| crystal | space group | system | theory | remark | formation energy E_f [eV] |
|---|---|---|---|---|---|
| V16SiC4 | C2/m | neutral V vacancy (site 2 of 6), 42-atom cell, from the pure elements | GGA-PBEsol | - | 4.48 |
| ordered Hf₀.₃₇₅Zr₀.₃₇₅Ti₀.₂₅N | Cm, No. 8 | V_Zr× (site 2 of 3), 48-atom cell, from the pure elements | r²SCAN | - | 2.22 |
| Hf3MnN | Cmcm | neutral Hf vacancy (site 1 of 2), 30-atom cell, from the pure elements | DFT-LDA | doubtful: it includes the strain energy of another functional's geometry | 5.52 |
| BaLaAl₂Ge₂ | P3̄m1, No. 164 | V_La×, 54-atom cell, from the pure elements | LAK | doubtful: it includes the strain energy of another functional's geometry | 3.58 |
| La₂Ni₂Ga | Cmmm, No. 65 | V_Ni×, 30-atom cell, from the pure elements | MACE-MPA-0 (machine-learned potential) | - | 0.72 |
| Hf₄CN₃ | C2/m, No. 12 | V_C×, 48-atom cell, from the pure elements | r²SCAN | - | 2.42 |
| AcPtI | - | V_Ac× in a sheet, 24-atom cell, from the pure elements | GGA-PBEsol | - | 3.92 |
| β-elemental mercury | - | Hgᵢ×, 32-atom cell, from the pure elements | HSE12s | doubtful: it includes the strain energy of another functional's geometry | 0.99 |